First-principles data

strontium copper silicide (SrCu2Si2) (space group I4/mmm) was studied in PBEsol, where its density equals 5.35 g cm⁻³, its formation energy with respect to competing phases equals -9 meV atom⁻¹ and its electronic density of states at the Fermi level N(EF) equals 0.32 per eV per atom.